Calculated properties

compound; system; method; remark; calculated density [g/cm3]; effective IR-active phonon frequency [1/cm]
tetragonal (P42/nmc) HfO2 with La on 6.25% of the cation sites, Ce on 3.12% of the cation sites and compensating vacancies on 1.56% of the O sites; stress-free, one quasi-random Hf29La2CeO63 cell; r²SCAN+rVV10; the tetragonal cell is distorted, and is tetragonal only on average; 10.124; 252